Crystal & System & Functional & Remark & Potential energy change ΔE_pot from the resting slab and far-off projectile [eV] \\
\hline
clean Pt(111) surface & one impact of a neutral 6.8 eV Xe atom, configuration of maximum force on the projectile, approach at 45° from perpendicular, extrapolated incoming path passing two first-layer Pt atoms at 1.84 and 1.91 Å, target temperature 0 K & RPBE on r2SCAN geometries & not checked against measurements; one trajectory, not a mean & 2.86 \\
bare Si(100)-p(2×2) surface with asymmetric dimers & one impact of a neutral 25 eV Ar atom, incident along the normal, on a line that passes 1.31 Å from Si 0.7 Å below the top and 0.90 Å from Si 1.4 Å below the top, slab at 0 K, at the moment of the greatest force on the projectile & PBEsol on r2SCAN geometries & not checked against measurements; one trajectory, not a mean & 9.69 \\
clean W(100) surface & one impact of a neutral 15 eV He atom, incident along the normal, on a line that passes 1.81 Å from W at the top and 1.89 Å from W at the top, slab at 0 K, at the moment of the greatest force on the projectile & RPBE on r2SCAN geometries & not checked against measurements; one trajectory, not a mean & 12.41 \\
fluorinated m-HfO2(-111) slab with F coverage of 18.3 nm⁻² & one impact of a neutral 5 eV Cl atom, incident along the normal, on a line that passes 1.14 Å from F 1.0 Å above the top and 1.30 Å from Hf 0.5 Å below the top, slab at 0 K, at the moment of the greatest force on the projectile & r²SCAN & not checked against measurements; one trajectory, not a mean & 1.43 \\